First-principles data

At the r²SCAN+rVV10 with HSE06 band edges level, the LaAsTe(001) [Pnma]/MgSiAs2(110) [I-42d] heterojunction shows a VBM of LaAsTe relative to MgSiAs2 of 0.54 eV and a CBM of LaAsTe relative to MgSiAs2 of -0.76 eV.
According to r²SCAN+rVV10, In(101) on B-ended ScB2(0001) (aluminium diboride structure) has an interfacial work of separation of 2.46 J/m2, a work of adhesion (limited to the metal's work of cohesion) of 1.03 J/m2, a contact angle of 0 ° and an interlayer distance at the interface of 2.17 angstrom.
At the r²SCAN+rVV10 level, Na(110) [Im-3m]/GaAs(110) [F-43m] shows a minimum interfacial distance of 2.86 angstrom and a dipole-induced potential shift at the interface of -1.87 eV.
At the r²SCAN level, the TaRu/GaAs(100) interface shows an interfacial energy σ of 0.90 J/m2.
At the r²SCAN+rVV10 with HSE06 band edges level, Y2BiO2(001) [I4/mmm] on Cu2ZnSnSe4(100) [I-4] (remark: this method failed a lab check: a barrier's change between two metals on one substrate) shows an electron barrier height of 0.47 eV and a hole barrier height of 0.29 eV.
According to r²SCAN+rVV10, SrAg5(0001) [P6/mmm]/GaAs(110) [F-43m] (remark: this method failed a lab check: work of separation) has an interfacial work of separation of 1.27 J/m2.
According to r²SCAN+rVV10 with HSE06 band edges, the Ba3P2O8(0001) [R-3m]/MoSe2(0001) [P63/mmc] heterojunction has a VBM of Ba3P2O8 relative to MoSe2 of -0.50 eV and a CBM of Ba3P2O8 relative to MoSe2 of 5.15 eV.
According to r²SCAN, WSi2 on H-terminated diamond(001) has an interfacial energy σ of 2.85 J/m2.